a dielectric-dependent hybrid with spin–orbit coupling gives Pb0.5Sr0.5TiO3/KNbO3, coherently strained to (001)-oriented NdScO3 a barrier height for holes going from Pb0.5Sr0.5TiO3 to KNbO3 of 0.784 eV, a calculated Eg(Sr0.5Pb0.5TiO3) of 2.633 eV and a calculated Eg(KNbO3) of 2.856 eV.

HSE06 with spin–orbit coupling gives Hg0.3125Mg0.6875Se0.8125Te0.1875/In0.25Al0.75Sb on GaSb(110) a barrier height for holes going from Hg0.3125Mg0.6875Se0.8125Te0.1875 to In0.25Al0.75Sb of -1.338 eV, a calculated Eg(Hg0.3125Mg0.6875Se0.8125Te0.1875) of 1.666 eV and a calculated Eg(In0.25Al0.75Sb) of 1.079 eV.

HSE06 with spin–orbit coupling gives ZnS0.3125Se0.6875/Ge on Ge(110) a barrier height for holes going from ZnS0.3125Se0.6875 to Ge of -1.649 eV, a calculated Eg(ZnS0.3125Se0.6875) of 2.382 eV and a calculated Eg(Ge) of 0.716 eV.

a dielectric-dependent hybrid with spin–orbit coupling predicts that Na0.5K0.5NbO3/SrGe0.5Hf0.5O3, coherently strained to (001)-oriented KTa0.25Sb0.75O3 has a barrier height for holes going from Na0.5K0.5NbO3 to SrGe0.5Hf0.5O3 of 0.385 eV, a calculated Eg(K0.5Na0.5NbO3) of 3.000 eV and a calculated Eg(SrHf0.5Ge0.5O3) of 7.042 eV.

a dielectric-dependent hybrid with spin–orbit coupling gives YInO3/LaInO3, coherently strained to (001)-oriented LaInO3 a barrier height for holes going from YInO3 to LaInO3 of -0.084 eV, a calculated Eg(YInO3) of 4.570 eV and a calculated Eg(LaInO3) of 4.780 eV.

HSE06 with spin–orbit coupling gives InSb/Hg0.4375Mg0.5625Te on InSb(110) a barrier height for holes going from InSb to Hg0.4375Mg0.5625Te of 0.797 eV, a calculated Eg(InSb) of 0.077 eV and a calculated Eg(Hg0.4375Mg0.5625Te) of 1.295 eV.

HSE06 with spin–orbit coupling predicts that Ge/In0.125Ga0.875As0.5625P0.4375 on AlAs0.875P0.125(110) has a barrier height for holes going from Ge to In0.125Ga0.875As0.5625P0.4375 of 0.741 eV, a calculated Eg(Ge) of 0.698 eV and a calculated Eg(In0.125Ga0.875As0.5625P0.4375) of 1.563 eV.

a dielectric-dependent hybrid with spin–orbit coupling predicts that SrTiO3/LaY0.25Ga0.75O3, coherently strained to (001)-oriented LaY0.25Ga0.75O3 has a barrier height for holes going from SrTiO3 to LaY0.25Ga0.75O3 of 0.376 eV, a calculated Eg(SrTiO3) of 3.379 eV and a calculated Eg(LaGa0.75Y0.25O3) of 6.266 eV.